Calculated properties

PW91 predicts that Fe2RhCo (Cmmm) (+0.5% biaxial strain in the (100) plane) has a magnetic moment of 2.1 μB per atom.
MS2 gives MoTi2CN2 (P3m1) a density of states within about 0.2 eV of the Fermi level of 0.426 states/eV per atom.
PBE+U gives PdSc2EuSi3 (Pnma) a volume of 19 Å³ per atom.
AM05 predicts that W3V2C2N3 (Pm) (using the Nb2W3C2N3 cell parameters) has a calculated band gap of 0.0 eV.
DFT (PBE) gives ZrTa2C3 (C2/m) (Immm order) a calculated band gap of 0.0 eV.
DFT (PBEsol) predicts that TaHfO4 (P4/mmm) has a volume of 10 Å³ per atom.
GW (G0W0@PBE) predicts that HfTiZr2O8 (I-42m) has a calculated band gap of 5.3 eV.
GFN1-xTB (tight binding) predicts that ordered Sn0.125Si0.875C (Cm) has a calculated band gap of 1.8 eV.
DFT (PBEsol) predicts that BiSn6As3 (R-3m) has a formation energy of 0.2 eV per atom.
DFT (r2SCAN) gives Zn5MnO6 (Cm) (remark: not the ground state) a density of states within about 0.4 eV of the Fermi level of 0.029 states/eV per atom, a spin polarisation near the Fermi level of 70.11 % and a largest spin moment on one atom of 3.962 μB.
CHGNet 0.3.0 (machine-learned potential) predicts that SnGeSTe (R3m) (under biaxial strain of -3.6% in the (0001) plane) has a volume of 26 Å³ per atom.
SevenNet-l3i5 (machine-learned potential) gives AlBN2 (R3m) a lowest optical phonon at the zone centre (negative if imaginary) of 279.9 cm⁻¹.
PET-OMAD-S+D3(BJ) (machine-learned potential) gives beta-GaS (P63/mmc) (+1.5% biaxial strain in the (0001) plane) a lowest optical phonon at the zone centre (negative if imaginary) of 27.22 cm⁻¹.
Experimentally, ZrSiO4 (zircon, I41/amd) has a formation enthalpy of -486 kcal/mol (298 K). LAK predicts that ZrSiO4 (Cmmm) has a formation energy of -3.1 eV per atom.
DFT (PBE) predicts that ordered Zr0.25Ti0.75N (R-3m) (+3% biaxial (0001) strain at constant perpendicular cell length) has a calculated band gap of 0.0 eV.
DFT (LDA) predicts that SnMgS2 (P4/nmm) has a hole mass (harmonic mean over directions) of 1.069 m_e.
DFT (PBEsol) gives SnHf3O8 (P-1) a formation energy of -3.2 eV per atom.
DFT (PBEsol) predicts that BiMgCsH6 (P3m1) has an electron effective mass of 0.73 electron masses.
PET-OMat-S (machine-learned potential) predicts that Al2NP (P3m1) has a volume of 15 Å³ per atom.
HSE06@PBE predicts that an ultrathin sheet of SbAsN2 (both in-plane lattice constants changed by +2.25%) has an electron affinity of 2.8 eV.
DFT (r2SCAN) predicts that FeMnGe2 (P2_1) (+0.8% [100] uniaxial strain) has a calculated band gap of 0.0 eV.
DFT (PBE) predicts that NbTaLi2O6 (R3) (under biaxial strain of +3% in the (0001) plane) has a volume of 12 Å³ per atom.
DFT (LDA) gives Ti2CO2 (I-4m2) (under biaxial strain of -1.2% in the (110) plane) a calculated smallest direct gap of 0.745 eV.
AM05 predicts that Ge2CO6 (C222) (at 2.5 gigapascals) has an electron effective mass of 0.49 electron masses.